Calculated properties

hybrid DFT (HSE06) run on K2Li4Lu4O9 (space group #12) finished: theoretical minimum direct band gap = 5.29 eV, volumetric mass density = 6.46 g/cc, E_hull (compound itself excluded from the hull) = 14 meV per atom
hybrid DFT (HSE06) run on CdInPS (space group P3m1) finished: theoretical minimum direct band gap = 1.62 eV
r²SCANh run on ScTaO4 (space group #88) finished: theoretical minimum direct band gap = 4.06 eV, volumetric mass density = 6.80 g/cc, E_hull (compound itself excluded from the hull) = 28 meV per atom
DFT (r2SCAN) run on Ag2InGaTe2Se2 (space group #5) finished: bulk modulus B = 47 GPa
DFT (r2SCAN) run on MgZrTiB6 (space group #183) finished: elastic shear modulus = 172 GPa, Young's modulus (Y) = 403 GPa
hybrid DFT (HSE06) run on Bi2O3 (space group #64) finished: E_f = -1.1 eV atom⁻¹ [expt.: Bi2O3 (monoclinic, P21/c): formation enthalpy -1.19 eV/atom (298 K)]
r²SCAN+U run on Ba3CdCo2O6 (space group #5) finished: volumetric mass density = 5.76 g/cc, E_hull (compound itself excluded from the hull) = 30 meV per atom
DFT (r2SCAN) run on Sr5P3H (space group #193) finished: high-frequency dielectric constant ε_∞ (r2SCAN) = 7.30
DFT (PBEsol) run on Sc3ZrN3 (space group #8), (001) surface plane finished: surface energy per unit area = 2.0 J m⁻²
DFT (PBEsol) run on Ni3N (space group #167) finished: volumetric mass density = 8.26 g/cc, E_hull (compound itself excluded from the hull) = 13 meV per atom, DOS at E_F = 0.48 per eV per atom [expt.: Ni3N (P6322): density 7.91 g/cm³ (X-ray)]
HSE06, on the structure from r²SCAN+rVV10 run on IrPS (space group P213) finished: ion-clamped dielectric constant from the HSE06 hybrid functional = 11.86
DFT (r2SCAN) run on Sn2GeRuS4 (space group Cc) finished: theoretical minimum direct band gap = 1.03 eV
derived from AMSET without the carriers' screening of phonons (r²SCAN's bands fitted to HSE06's, with spin-orbit coupling), and from the phonons' Boltzmann equation (r²SCAN+rVV10) run on SbS2 (space group #12) finished: figure of merit zT at 900 K and optimal electron doping, with κ_l scaled from its 300 K value = 0.71
DFT (r2SCAN) run on CaMgN (space group #166) finished: theoretical E_g = 0.0 eV
hybrid DFT (HSE06) run on Heusler Fe2TiSn finished: theoretical E_g = 0.0 eV
hybrid DFT (HSE06) run on ZrTiIr2Sb2 (space group P-4m2) finished: volume per atom = 20 Å³ per atom
isotropic Eliashberg theory in r²SCAN run on ReB2-type RuB2, spin-orbit: if heavy finished: T_c from the isotropic Eliashberg equations using r2SCAN with any SOC correction applied = 4.1 K
DFT (r2SCAN) run on Pa2Fe3Co (space group #194) finished: mean imaginary relative permittivity ε″ due to interband transitions in the 800–2500 nm range = 57.5, volume-normalized absorption cross-section of a small spherical particle in water, averaged over λ = 700–1350 nm = 3.0 μm² per μm³, volume-normalized absorption cross-section of a small spherical particle in water, averaged over λ = 400–700 nm = 9.4 μm² per μm³
r²SCAN+rVV10, from the optical spectrum run on Y3N2 (space group #166) finished: free-carrier plasma energy = 2.70 eV
BSE on r²SCAN run on Zn2NOF5 (space group #157) finished: linear dichroism at the N 1s absorption edge = 25.52 Mb, BSE core-exciton binding energy of the first N K-edge peak = 7.2 eV
DFT (r2SCAN) run on K4TaNb3(BO3)8 (space group #148), no spin finished: volume per atom = 13 Å³ per atom
hybrid DFT (HSE06) run on zircon-type ThGeO4 finished: E_f = -2.9 eV atom⁻¹
hybrid DFT (HSE06) run on BaZn2(AsO4)2 (space group #148) finished: theoretical E_g = 4.8 eV
DFT (PBEsol) run on VNi2Ga2 (space group #164) finished: volume per atom = 13 Å³ per atom
DFT (r2SCAN) run on Li4Nd3Ge4 (space group #71), (110) surface plane finished: surface energy per unit area = 1.1 J m⁻²
r²SCAN+DMFT at 600 K with no U on the anions, paramagnetic, from the conductivity under 0.5 eV run on Ti2N2F (space group #139), double counting: following, bands: r2scan, kelvin: 600, wavelength: 633 finished: DMFT plasma energy from the partial conductivity sum rule with a cutoff of 0.5 eV = 3.99 eV
r²SCAN, from the optical spectrum run on Ta2Tl2CS2 (space group #166), wavelength: 633, thickness: 10 finished: free-carrier plasma energy = 5.78 eV
Boltzmann equation in r²SCAN run on CsAlSeS (space group P21/c), temperature: 300 finished: r²SCAN-calculated mean κ_ph at room temperature = 0.95 W m⁻¹ K⁻¹, lattice thermal conductivity along the least conductive direction at room temperature (BTE, r2SCAN) = 0.34 W m⁻¹ K⁻¹, max-to-min anisotropy ratio of the phonon thermal conductivity at room temperature from r²SCAN BTE calculations = 6.11, mean fractional phonon linewidth at room temperature from r²SCAN Boltzmann transport calculations = 3.80 %, off-diagonal share of the lattice thermal conductivity at room temperature from r2SCAN Boltzmann transport = 12.00 %
HSE06, on the structure from r²SCAN+U run on CaMnSi2O6 (space group #15) finished: electronic part of the relative permittivity (ε_el) = 2.96
DFT (PBEsol) run on Zr2ZnSi2As2 (space group #115) finished: bulk modulus B = 115 GPa
DFT (r2SCAN) run on MgTa2B6 (space group #166) finished: ρ(300 K) = 11 μΩ·cm
Boltzmann equation in PET-OMat, on a structure that the potential relaxed and DFT didn't run on K3Ni5O10 (space group #8), temperature: 300 (remark: without scattering by spins) finished: isotropic average of the lattice thermal conductivity κ_l at room temperature from MLP-based BTE calculations = 2.35 W m⁻¹ K⁻¹, phonon thermal conductivity in the direction of highest conductivity at room temperature from Boltzmann transport calculations with an ML potential = 3.53 W m⁻¹ K⁻¹, lattice thermal conductivity along the least conductive direction at room temperature (BTE, machine-learned potential) = 0.81 W m⁻¹ K⁻¹, κ_L anisotropy (max/min) at room temperature from the phonon BTE with an ML potential = 4.37, orientation-averaged phonon thermal conductivity at room temperature excluding phonon-isotope scattering (BTE with MLIP force constants) = 2.37 W m⁻¹ K⁻¹, lattice thermal conductivity κ_a at room temperature (Boltzmann transport, ML potential) = 2.70 W m⁻¹ K⁻¹